Calculated properties

[r2SCAN] N5NbNiTi2 (Cm, #8): formation energy = -1.1 eV atom⁻¹
[r2SCAN] AuBNi (P-3m1, #164): formation energy = 0.0 eV atom⁻¹